Within r2SCAN+rVV10, the reaction Ti(NMe2)3* → Ti(NMe2)2* + NMe2* (further dissociation; following Ti(NMe2)4 → Ti(NMe2)3* + NMe2*; the grafted Ti is bonded to four Mo of the surface) on pristine Mo(110) surface (1.12 nm² supercell) (remark: not checked against measurements) is found to have a forward activation energy of 0.65 eV and a reverse barrier height Eb,rev of 0.24 eV. one Mg atom on a free-standing 1H-WSe2 monolayer with an Se tetravacancy, two adjacent sites vacant in both the top and bottom faces was studied in RPBE on r2SCAN+rVV10 geometries (remark: not checked against measurements; leaving the opening costs more), where its ΔE‡ for passage through the sheet from the most stable site equals 1.73 eV. Within RPBE//rev-vdW-DF2, H* on Ir(111) with 3.7 pre-adsorbed N* per nm² (supercell area of 1.61 nm²) (remark: the same calculation in rev-vdW-DF2 missed its lab check on clean surfaces; the clean surface's cell may differ in width) is found to have a shift in adsorption energy vs. the clean surface (positive if weaker) of 0.06 eV. Within hybrid DFT (HSE06), a silicon monovacancy near the interface of Si2N2O with the (001) face of silicon (2.1 Å from interface 2 into the Si, bonded to 4 Si atoms) (remark: one site in one model; this method missed its lab check) is found to have a U_eff (q = +1) of 0.38 eV and a U_eff (q = 0) of 0.96 eV. The reaction Zn(C2H5)2(g) → ZnC2H5* + C2H5* (dissociative adsorption; ZnC2H5 goes to the Sb atom and C2H5 to the Ga atom) at two bonded surface atoms (bare Ga and bare Sb) on clean (110) surface of GaSb (1.58 nm² supercell) was studied in ωB97M-V//r2SCAN+rVV10 (remark: r2SCAN+rVV10 missed its lab check on barriers), where its activation barrier relative to the adsorbed state equals 0.13 eV, its ETS relative to separated reactants equals -0.75 eV, its reverse barrier height Eb,rev equals 0.71 eV and its overall activation energy, largest rise from any state to a later one equals 0.13 eV. Within hybrid DFT (HSE06), Si on Zr's site next to a vacancy of O in monoclinic ZrO2 (space group P21/c) (charge +1, spin 1/2, on the O site with 3 Zr at a mean 2.09 Å, about C1 symmetry, nucleus: Zr with 6 O at 2.03 to 2.29 Å, with the most spin) (remark: hardly checked against measurements for such a metal; this charge is never the stable one; much of the isotropic part may be the PAW potential's error; the isotropic part is numerically unsure by about 3 MHz; the orbital term is left out, and may be large; the isotropic part lacks core polarization) is found to have a ⁹¹Zr isotropic hyperfine coupling constant of -119 MHz. Within DFT (r2SCAN), the recoil ejection of Cu from the surface of clean Cu(111) surface after addition of 9.1 O/nm² (Cu given momentum along the outward surface normal, 6 Cu-Cu and 2 Cu-O bonds to the rest of the surface, Δz = 0.75 Å below the highest atom, 0.66 nm² cell, 0 K) is found to have a ⟨d(Cu-Cu)⟩ to the surface before the kick of 2.73 angstrom, a mean length of its Cu-O bonds to the surface before the kick of 1.82 angstrom, a net Bader charge of the kicked copper atom prior to recoil of 0.62 e, an average net atomic charge (Bader) per Cu atom bonded to it before the recoil is applied of 0.49 e and an average net atomic charge (Bader) per O atom bonded to it before the recoil is applied of -1.02 e. CoH(PF3)4* dissociation to Co(PF3)4* and H* on the Co/Si-terminated CoSi(100) surface with 12.8 preadsorbed Si atoms per nm² (supercell area of 1.56 nm²) was studied in r2SCAN+rVV10//rev-vdW-DF2 (remark: this method puts whole depositions too far uphill; the slab's lower magnetic state isn't used), where its ΔEr (each adsorbed species calculated separately) equals -1.09 eV. Within LAK on r2SCAN geometries, a Ga atom (bonded to 4 O and 1 H; to 4 O without the defect; 2.11 Å from the defect) at interstitial H (charge -1; as H on metal; nearest metals Ga at 1.6 Å, Ga at 2.1 Å, In at 2.9 Å, Ga at 3.0 Å and Ga at 3.0 Å) in amorphous indium gallium oxide with an atomic In:Ga ratio of 1:5 (remark: such values missed their lab check; a learned potential made the glass; usually not the lowest form at this charge) is found to have a ⁷¹Ga quadrupole coupling constant (C_Q) of -12.7 MHz. Within PBEsol on HSE06 geometries, N_{O}-La_{Hf} in baddeleyite-type hafnia (charge -1, spin 1/2, on the O site with 4 Hf at a mean 2.20 Å, about C1 symmetry, nucleus: Hf with 6 O at 2.04 to 2.29 Å and 1 N at 2.22 Å, 2.22 Å from the atom with the most spin) (remark: this charge is never the stable one; the isotropic part lacks core polarization) is found to have an isotropic component of the ¹⁷⁷Hf hyperfine tensor of -9.32 MHz and an axial part (A∥ − A_iso)/2 of the ¹⁷⁷Hf hyperfine tensor of 1.15 MHz. Within transition-state theory with Eckart tunneling on PBE0-D3(BJ)//ωB97X-D3(BJ), the gas-phase oxygen transfer Rh(EtCp) + N2O → RhO(EtCp) + N2 (remark: the same calculation in ωB97M-V missed its lab check on rates; needs a change of spin, so may be far slower; overstated, as the saddle lies below the reactants; a far lower saddle may exist) is found to have a log10 k (k in cm³ molecule⁻¹ s⁻¹, 100 °C, triplet path, high-pressure limit) of -10.0, a log10 k (k in cm³ molecule⁻¹ s⁻¹, 200 °C, triplet path, high-pressure limit) of -10.7, a log10 k (k in cm³ molecule⁻¹ s⁻¹, 300 °C, triplet path, high-pressure limit) of -11.2 and a log10 k (k in cm³ molecule⁻¹ s⁻¹, 400 °C, triplet path, high-pressure limit) of -11.5. Be solute in ditungsten carbide (space group P-31m) (rich limits from the elemental reference phases or the onset of spontaneous vacancy formation, neglecting secondary compound phases) was studied in optB86b-vdW on r2SCAN geometries (remark: not checked against measurements), where its equilibrium Ea for interstitial diffusion from the ground-state site, W-rich equals 2.85 eV and its equilibrium Ea for interstitial diffusion from the ground-state site, C-rich equals 2.93 eV. Within ωB97M-V//ωB97X-D3(BJ), an intermediate of the gas-phase oxidative addition NbCp(CO)3 + SiH2Cl2 → NbH(SiHCl2)Cp(CO)3 (spin multiplicity 1, containing both the breaking and the forming bonds) (remark: not checked against measurements) is found to have an enthalpy at 298 K with respect to the infinitely separated reactants of -98.4 kJ/mol. Within rev-vdW-DF2, the reaction HfHCpCl2* → HfHCl2* + (Cp)* on Hf/N-terminated HfN(100) (remark: this method puts whole depositions too far uphill) is found to have a ΔEr (each adsorbed species calculated separately) of 0.75 eV. Within DFT (r2SCAN), interstitial O at the As core of the 30° Shockley partial in GaAs (space group F-43m) (Burgers vector 1/6⟨112⟩, line along ⟨110⟩, glide plane (111), core structure: glide set, with its core atoms paired along the line, one defect per 16.0 Å of line) (remark: not checked against measurements) is found to have a Fermi level above the bulk VBM at which the defect at the core changes between charge states 0 and -2 of 0.51 eV. Within r2SCAN+rVV10, the reaction Zn-O + HF → Zn-F + H-O of one molecule with one Zn-O bond in amorphous Zn2SiO4 (at one 2.03 Å bond picked for a low product, with the attacked Zn bonded to 4 O, and the leaving O to 1 Si and 2 Zn at angles of 91° and 139° to the bond) (remark: a learned potential made the glass; the molecule splits at another bond first; the attacked bond doesn't fully break) is found to have a calculated Γ-point band gap of the product supercell of 2.71 eV. Hg on Ti's site in rutile TiO2 (space group P42/mnm) (net spin 1 μB at charge +1 and 0 μB at charge 0) was studied in hybrid DFT (HSE06) (remark: one charge is never the lowest (negative U); depends on the cell's size; such barriers missed their lab check, and real ones can be far lower), where its electron capture barrier Eb (classical, CCD, initial charge state q = +1) equals 0.74 eV and its Marcus barrier for conduction-band electron capture by the +1 charge state equals 0.75 eV. An O atom (bonded to 1 In and 2 Ga; 3.50 Å from the defect) at an O vacancy (charge +2; the missing O was bonded to 3 Ga; nearest metals Ga at 2.1 Å, Ga at 2.4 Å, Ga at 2.5 Å, In at 3.2 Å and Ga at 3.3 Å) in amorphous indium gallium oxide with an atomic In:Ga ratio of 1:2 was studied in DFT (r2SCAN) (remark: such values missed their lab check; a learned potential made the glass), where its ¹⁷O quadrupolar coupling constant C_Q equals 6.54 MHz and its ηQ equals 0.57. The reaction Ti-O + NH3 → Ti-NH2 + H-O of one molecule with one Ti-O bond in TiSi2O6 (amorphous) (for one representative 1.79 Å Ti–O bond, attacked Ti coordinated by 5 O, leaving O by 2 Ti, Ti–O–Ti angle 120°) was studied in PBE0-D3(BJ) on r2SCAN+rVV10 geometries (remark: a learned potential made the glass), where its calculated Γ-point band gap of the cell before the molecule is introduced equals 5.93 eV and its calculated HOMO–LUMO gap of the reactant-complex cell at Γ equals 5.55 eV. Within r2SCAN+rVV10, wurtzite GaN with Cr on 25% of the cation sites (stress-free, one quasi-random Ga36Cr12N48 cell, uniform polarization reversal through the layered hexagonal structure) (remark: an electronic state is unsure) is found to have a transition-state volume per cation of 21.81 Å^3 and a c/a at the transition state of 1.322. Within r2SCAN on r2SCAN+rVV10 geometries, the reaction Hf-O + NH3 → Hf-NH2 + H-O of one molecule with one Hf-O bond in HfAl2O5 (amorphous) (one typical site: 2 Å bond, attacked Hf with 7 O neighbors, leaving O with 1 Al and 2 Hf neighbors, angles to the bond 103° and 121°) (remark: the same calculation in r2SCAN+rVV10 missed its lab check on reaction energies; a learned potential made the glass; other bonds change too; the search is unsure in glasses with a metal; the attacked bond doesn't fully break) is found to have an E(product) − E(empty glass) − E(free molecule) of 1.90 eV. the oxidation by aqueous H2SO5 of the Si-Si bond at a (100)-like SiH2-Si edge site of the H-terminated Si10 cage model of silicon (1 mol dm⁻³ preassociated etchant, 3 further water molecules treated explicitly, oxidation in one elementary step) was studied in ωB97M-V/SMD//B3LYP-D4 (remark: this method missed its lab check), where its relative electronic energy of the pre-reactive complex (separated reactants set to zero) equals -24.4 kJ/mol, its electronic energy of the transition state relative to the separated reactants (2 Si-O bonds form, Si-Si breaks, O-O breaks and 2 H transfers) equals 91.4 kJ/mol and its Eel(product complex) − Eel(separated reactants) equals -506.7 kJ/mol. amorphous Ru72Al18O10 (a-Ru72Al18O10) (quenched from the melt) was studied in DFT (PBEsol) (remark: its elements have begun to separate, so it may depend on the cell's size; a learned potential made the glass), where its minimum O–O interatomic distance equals 2.28 angstrom, its smallest distance between oxygen and aluminum atoms equals 1.72 angstrom, its smallest distance between oxygen and ruthenium atoms equals 1.98 angstrom, its minimum Al–Al interatomic distance equals 2.61 angstrom, its smallest distance between aluminum and ruthenium atoms equals 2.33 angstrom and its minimum Ru–Ru interatomic distance equals 2.34 angstrom. Within TASK on r2SCAN geometries, bulk GaAs (F-43m) in which Sn substitutes for 6.25% of the As (N_Sn = 1.4×10²¹ cm⁻³) (neutral dopants on a regular lattice, r2SCAN cell of the dopant-free crystal, SOC off) (remark: not checked against measurements) is found to have a Bloch spectral weight of the unfolded band at the Fermi level EF of 59 %, a projection of the band onto Sn atoms at the Fermi surface of 19 % and a projected weight of the undoped band on the atom to be replaced, at the Fermi surface of 4.5 %.